First-principles data

formula & system & theory & remark & result \\
\hline
free-standing (001) slab of polar orthorhombic (Pca21) Hf$_{0.5}$Zr$_{0.5}$O$_{2}$ with 3 cation layers & polar axis c, Hf and Zr in alternate planes, bare & one-shot HSE06 on r2SCAN+rVV10 orbitals and geometries & not checked against measurements; it may have no barrier to the lower form; only metastable; the k-mesh can miss a band edge & electron affinity from the bulk CBM at the positive polar surface 1.24 eV; bulk-referenced electron affinity (negative polarization face) 3.62 eV \\
free-standing (112) slab of tetragonal (P42/nmc) ZrO$_{2}$ with 8 cation layers & indexed on a 3.6 × 3.6 × 5.2 Å cell, at -3% biaxial strain, bare & HSE06 on r2SCAN+rVV10 geometries & not checked against measurements; it may have no barrier to the lower form; only metastable; the k-mesh can miss a band edge & electron affinity measured from the bulk E$_{C}$ to the mean of the two surface vacuum levels 2.13 eV \\
slab model of the monoclinic HfO$_{2}$ (010) surface (P21/c, free-standing, 6 cation layers) & with 1 × (O replaced by 2 F) on each face per 26 Å² cell & r2SCAN+rVV10 & not checked against measurements; the k-mesh can miss a band edge & electron affinity measured from the bulk E$_{C}$ to the mean of the two surface vacuum levels 3.76 eV \\
freestanding rutile-type TiO$_{2}$ (P42/mnm) nanosheet with (001) faces and a thickness of 10 cation layers & at +2% biaxial strain, bare & one-shot HSE06 on r2SCAN+rVV10 orbitals and geometries & not checked against measurements; one-shot gaps come out too wide in this compound; the k-mesh can miss a band edge & electron affinity (EA) at the higher-vacuum-level face 2.81 eV; electron affinity (EA) on the lower-vacuum-level side 2.77 eV; calculated VBM–CBM gap (counting any surface states) 4.13 eV \\